r²SCAN+U gives monoclinic SrCrF5 (space group P21/c, no. 14) a net moment of 0.00 μB per atom.

r²SCAN+U predicts that rhombohedral Bi2FeInO6 (space group R3, no. 146) has a net moment of 0.00 μB per atom.

DFT-r2SCAN gives orthorhombic MnPd5Au2 (space group Pbam, no. 55) a net moment of 0.00 μB per atom.

r²SCAN+rVV10 predicts that trigonal NaLiMnTe2 (space group P3m1, no. 156) has a net moment of 0.00 μB per atom.

DFT-r2SCAN gives hexagonal Nb2Mn3Ge (space group P63/mmc, no. 194) a net moment of 0.00 μB per atom.

r²SCAN+U gives BiCuF6 (space group Fm-3m) a net moment of 0.00 μB per atom.

r²SCAN+rVV10 gives triclinic C24H32CoN10O10 (space group P-1, no. 2) a net moment of 0.04 μB per atom.

DFT-r2SCAN predicts that Sc4FeAg (space group C2/c) has a net moment of 0.00 μB per atom.

r²SCAN+U gives triclinic TiV7O12 (space group P1, no. 1) a net moment of 0.00 μB per atom.

r²SCAN+U+rVV10 gives hexagonal Cs3Fe2Br9 (space group P63/mmc, no. 194) a net moment of 0.00 μB per atom.

DFT-r2SCAN gives orthorhombic Sc2NiAs (space group Amm2, no. 38) a net moment of 0.00 μB per atom.

r²SCAN+U predicts that triclinic TiV15O24 (space group P1, no. 1) has a net moment of 0.12 μB per atom.

r²SCAN+U+rVV10 gives Rb2MnI5 (space group I4mm) a net moment of 0.50 μB per atom.

DFT-r2SCAN predicts that orthorhombic Ti6ZnGe3 (space group Cmcm, no. 63) has a net moment of 0.00 μB per atom.

DFT-r2SCAN gives Cr2Rh3Pt4 (space group C2/m) a net moment of 0.00 μB per atom.

DFT-r2SCAN gives hexagonal Zr3PdAl3Si2 (space group P-62m, no. 189) a net moment of 0.05 μB per atom.

DFT-r2SCAN predicts that HfMnRhIr (space group F-43m) has a net moment of 1.25 μB per atom.

r²SCAN+rVV10 gives Rb2HgU3Se8 (space group P1) a net moment of 0.14 μB per atom.

DFT-r2SCAN predicts that Ca3LaSn2 (space group Pmc21) has a net moment of 0.16 μB per atom.

DFT-r2SCAN gives orthorhombic U2TiS5 (space group Pnma, no. 62) a net moment of 0.75 μB per atom.

DFT-r2SCAN gives tetragonal LaMnPdGe2 (space group I-4m2, no. 119) a net moment of 0.83 μB per atom.

r²SCAN+U gives monoclinic CrPa(AsO4)2 (space group Cm, no. 8) a net moment of 0.25 μB per atom.

DFT-r2SCAN gives orthorhombic ordered Ta0.5Nb0.5FeB (space group Amm2, no. 38) a net moment of 0.72 μB per atom.

DFT-r2SCAN gives hexagonal SrCo2Zn3 (space group P6/mmm, no. 191) a net moment of 0.00 μB per atom.